Simulation summary

tetragonal Cu4Ni4Rh(001) slab (space group I4/mmm), 3.5 Å film by WC → theoretical E_g 0.00 eV